Simulation summary

compound & system & method & remark & typical nearest Ru–Ru distance [Å] & typical distance from Ru to its nearest W neighbor [Å] & typical distance from Ru to its nearest N neighbor [Å] & typical nearest W–W distance [Å] & typical distance from W to its nearest N neighbor [Å] & typical nearest N–N distance [Å] \\
\hline
amorphous phase of Ru$_{24}$W$_{36}$N$_{40}$ & formed by rapid cooling of the melt & PBEsol & a learned potential made the glass & 2.66 & 2.58 & 2.02 & 2.81 & 1.99 & 2.64 \\